DFT results

HISS predicts that a nickel substitutional on zirconium (Ni(Zr)) in monoclinic zirconia (P2₁/c) (net spin 2 μB at charge -2 and 1 μB at charge -3) (remark: the carrier changes its orbital on the way; one vibration describes it poorly; from an extrapolated curve; such barriers missed their lab check, and real ones can be far lower) has a ΔEb for e⁻ capture (Marcus), initial charge state -2 of 0.23 eV.
r2SCAN meta-GGA gives Mg on Ga's site next to a vacancy of Ga in β-Ga2O3 (C2/m) (on the Ga site with 4 O neighbours at a mean 1.84 Å and the Ga site with 6 O neighbours at a mean 2.00 Å, net spin 2 μB at charge -2 and 1 μB at charge -3, in a metastable form at charge -2) (remark: the pair isn't bound at some charges; an unsure charge correction; its two charges lie on unlike sites; such barriers missed their lab check, and real ones can be far lower) a ΔEb for e⁻ capture (Marcus), initial charge state -2 of 0.35 eV.
r2SCAN meta-GGA predicts that C on O's site next to interstitial K in alpha-quartz SiO2 (P3221) (net spin 2 μB at charge +1 and 1 μB at charge 0, in a metastable form at charge +1) (remark: one vibration describes it poorly; from an extrapolated curve; such barriers missed their lab check, and real ones can be far lower) has a ΔEb for e⁻ capture (Marcus), initial charge state +1 of 2.47 eV, a classical hole-capture energy barrier from the crossing of the configuration-coordinate curves, initial charge 0 of 0.07 eV and a hole capture barrier from Marcus theory (initial charge state 0) of 0.01 eV.
r2SCAN meta-GGA gives C on Si's site next to F on C's site in 4H-SiC (P63mc) (on the hexagonal site of Si and the quasi-cubic site of C, net spin 1 μB at charge +2 and 0 μB at charge +1) (remark: may be a broken-symmetry spin state; other motions may carry the capture; one vibration describes it poorly; such barriers missed their lab check, and real ones can be far lower) a ΔEb for e⁻ capture (Marcus), initial charge state +2 of 0.47 eV.